Calculated properties

| formula | space group | case | theory | remark | result |
|---|---|---|---|---|---|
| sphalerite (ZnS) | - | substitutional Cr impurity at the Zn site (Cr$_\text{Zn}$) | r²SCAN | - | Bader charge on Cr for defect charge state q = +2 1.45 e; Bader charge on Cr for defect charge state q = +1 1.39 e; Bader charge on Cr for defect charge state q = 0 1.22 e; Bader charge on Cr for defect charge state q = -1 0.90 e |
| ordered Ga$_{0.25}$Al$_{0.75}$P | P-43m | substitutional Cr impurity at the Al site (Cr$_\text{Al}$), alloy with ordered site occupancies | r²SCAN | - | Bader charge on Cr for defect charge state q = +1 1.14 e; Bader charge on Cr for defect charge state q = 0 1.13 e; Bader charge on Cr for defect charge state q = -1 1.02 e; Bader charge on Cr for defect charge state q = -2 0.84 e |
| wurtzite BeO | - | Cr at an interstitial site (Cr$_\text{i}$) | r²SCAN | the guest may have taken a host atom's site; this charge state isn't settled; may be far off, from a poor partition | Bader charge on Cr for defect charge state q = -1 -0.38 e |